{"formula": "ZrF", "sg": "R-3m, #166", "xc": "r²SCAN+rVV10", "layer exfoliation energy [meV/Å²]": 20.0, "E_exfoliation [meV atom⁻¹]": 46, "exfoliation energy relative to a lower-energy bulk stacking [meV/Å²]": 26.5, "single-layer electronic density of states at the Fermi energy [per eV per atom]": 0.25, "monolayer band overlap [eV]": 0.33}
{"formula": "IrTe2", "sg": "P-3m1, #164", "xc": "r²SCAN+rVV10", "layer exfoliation energy [meV/Å²]": 47.7, "E_exfoliation [meV atom⁻¹]": 214, "single-layer electronic density of states at the Fermi energy [per eV per atom]": 0.81, "monolayer WF [eV]": 5.13, "monolayer thickness excluding van der Waals radii [Å]": 2.95}